r²SCAN gives Pb2Sr3Ba3SbGe3 (space group C2, No. 5) (biaxially strained by -1% in the (010) plane) a longest distance from Ge to its first shell of neighbours of 2.888 Å and a strain normal to the (010) plane of 0.650 %.

r²SCAN predicts that Cs3AuGe4 (space group Pmmn) (+2.4% biaxial strain in the (001) plane) has a longest distance from Ge to its first shell of neighbours of 2.740 Å and a strain normal to the (001) plane of -0.554 %.

HSE06+D3 gives GeIBr2 (space group C2/m, No. 12) (pressurized to 2 GPa) a longest distance from Ge to its first shell of neighbours of 2.475 Å and a change in volume of -19.99 %.

r²SCAN+D3(BJ) predicts that ordered GeSSe0.5Te0.5 (space group Pm, No. 6) (biaxially strained by +1% in the (100) plane) has a longest distance from Ge to its first shell of neighbours of 2.886 Å and a strain normal to the (100) plane of -0.626 %.

r²SCAN gives Ni4TiHf2Ge4 (space group Immm, No. 71) (uniaxial strain ε = +0.8% along [010]) a longest distance from Ge to its first shell of neighbours of 2.838 Å and a mean transverse strain of -0.212 %.

r²SCAN predicts that Ge5Si4C (space group Imm2, No. 44) (pressurized to 2.5 GPa) has a longest distance from Ge to its first shell of neighbours of 2.381 Å and a change in volume of -2.506 %.

r²SCAN predicts that La3Ru2Ge3 (space group C2/m) (-2% biaxial strain in the (010) plane) has a longest distance from Ge to its first shell of neighbours of 3.646 Å and a strain normal to the (010) plane of 0.854 %.

r²SCAN predicts that Ge6Se5Te (space group C2/m) (-2% biaxial strain in the (010) plane) has a longest distance from Ge to its first shell of neighbours of 3.090 Å.

r²SCAN predicts that CoNi7Si2Ge2 (space group Pm) (+2% biaxial strain in the (010) plane) has a longest distance from Ge to its first shell of neighbours of 2.881 Å and a strain normal to the (010) plane of -2.039 %.

r²SCAN predicts that IrGe (space group Pnma, No. 62) has a longest distance from Ge to its first shell of neighbours of 2.599 Å.

r²SCAN+rVV10 gives ordered Sn0.5Ge0.5Se0.5Te0.5 (space group Pm, No. 6) (biaxially strained by +3% in the (001) plane) a longest distance from Ge to its first shell of neighbours of 2.790 Å and a strain normal to the (001) plane of -1.451 %.

r²SCAN gives Cu2GeTe3 (space group Imm2, No. 44) a longest distance from Ge to its first shell of neighbours of 2.711 Å.

r²SCAN gives TiSiGe (space group Amm2, No. 38) (biaxially strained by -1.5% in the (010) plane) a longest distance from Ge to its first shell of neighbours of 3.225 Å and a strain normal to the (010) plane of 0.940 %.

r²SCAN predicts that ordered NbSn1.5Ge0.5 (space group Fdd2, No. 43) has a longest distance from Ge to its first shell of neighbours of 2.874 Å.

r²SCAN gives ordered Hf2TiSi0.5Ge1.5 (space group Amm2, No. 38) (uniaxial strain ε = -2.4% along [100]) a longest distance from Ge to its first shell of neighbours of 2.813 Å and a mean transverse strain of 0.690 %.

r²SCAN predicts that NiPt5Ge3 (space group Amm2, No. 38) (pressurized to 3 GPa) has a longest distance from Ge to its first shell of neighbours of 2.954 Å and a change in volume of -1.543 %.

r²SCAN gives NiCo5ZrGe6 (space group Cmm2, No. 35) (biaxially strained by -2% in the (010) plane) a longest distance from Ge to its first shell of neighbours of 2.620 Å and a strain normal to the (010) plane of 1.408 %.

r²SCAN predicts that GeSe2 (space group Fdd2, No. 43) has a longest distance from Ge to its first shell of neighbours of 2.379 Å.

PBEsol gives SnSi6C3Ge4 (space group Cm) (-1.5% uniaxial strain along [100]) a longest distance from Ge to its first shell of neighbours of 2.752 Å.

r²SCAN gives LaPtGe2 (space group Cmcm) (+3.6% uniaxial strain along [010]) a longest distance from Ge to its first shell of neighbours of 2.558 Å and a mean transverse strain of -1.293 %.

r²SCAN gives NiPd3Ti2Ge3 (space group Amm2, No. 38) (biaxially strained by +3% in the (001) plane) a longest distance from Ge to its first shell of neighbours of 2.866 Å and a strain normal to the (001) plane of -2.784 %.

r²SCAN gives Ga2Ba3Ge2 (space group Immm, No. 71) a longest distance from Ge to its first shell of neighbours of 2.589 Å.

r²SCAN gives Bi2GeO5 (space group Cmc2_1, No. 36) (biaxially strained by -1.5% in the (001) plane) a longest distance from Ge to its first shell of neighbours of 1.800 Å and a strain normal to the (001) plane of 0.824 %.

r²SCAN gives InGe2Te3 (space group Immm, No. 71) (biaxially strained by +3% in the (001) plane) a longest distance from Ge to its first shell of neighbours of 3.095 Å and a strain normal to the (001) plane of -2.493 %.

r²SCAN predicts that Co3FeGe (space group Cmcm, No. 63) (pressurized to 6 GPa) has a longest distance from Ge to its first shell of neighbours of 2.440 Å and a change in volume of -2.891 %.

PBEsol predicts that GaMnGe (space group P4/nmm, No. 129) (+3.6% (001) biaxial strain, out-of-plane dimension fixed) has a longest distance from Ge to its first shell of neighbours of 2.843 Å.

r²SCAN predicts that PbGe2Si5 (space group Pmm2, No. 25) (pressurized to 6 GPa) has a longest distance from Ge to its first shell of neighbours of 2.372 Å and a change in volume of -6.536 %.

r²SCAN predicts that post-perovskite MgGeO3 (space group Cmcm, No. 63) (biaxially strained by -1% in the (100) plane) has a longest distance from Ge to its first shell of neighbours of 1.910 Å and a strain normal to the (100) plane of 0.247 %.

HSE06+D3 gives Ge3As2Sb (space group C2/m, No. 12) (biaxially strained by +1.5% in the (001) plane) a longest distance from Ge to its first shell of neighbours of 2.656 Å and a strain normal to the (001) plane of 0.001 %.

r²SCAN gives Ni3RuGe2Si2 (space group Amm2, No. 38) (uniaxial strain ε = +2% along [010]) a longest distance from Ge to its first shell of neighbours of 2.798 Å and a mean transverse strain of -0.765 %.

r²SCAN predicts that Ru5Ge (space group Cmmm, No. 65) has a longest distance from Ge to its first shell of neighbours of 2.781 Å.

r²SCAN predicts that ordered Sc3Sn0.5Ge0.5S2 (space group C2/m, No. 12) (uniaxial strain ε = +2% along [010]) has a longest distance from Ge to its first shell of neighbours of 2.748 Å and a mean transverse strain of -0.606 %.